a parallel bilayer of MoS2 in AbA BcB stacking (at -4% biaxial strain, sites lettered from the bottom, anions in capitals) was studied in rev-vdW-DF2 with spin-orbit coupling (remark: not checked against measurements), where its valence-band splitting Δv(K) between the two highest bands equals 51 meV and its V_top − V_bottom (mean electrostatic potential at each layer's atoms) equals -44.6 mV.
Within r2SCAN+rVV10, the reaction Mo(CO)5* + H2 → Mo(CO)5(H2) (which leaves the surface) on AlN(0001), with NH2 on three in four of the top Al atoms and NH3 on the rest, carrying the product of Mo(CO)6 → Mo(CO)5* + CO (A = 1.00 nm² per cell) (remark: the polar slab has an unscreened field) is found to have a dTS(Mo–H) of the bond formed in the reaction of 2.99 Å, a Mo–N separation at the saddle point for the bond that breaks of 3.64 Å, a lower bound on the imaginary frequency along the reaction coordinate at the transition state of 86 1/cm and a ΔZPE‡ relative to the separated reactants of 0.06 eV.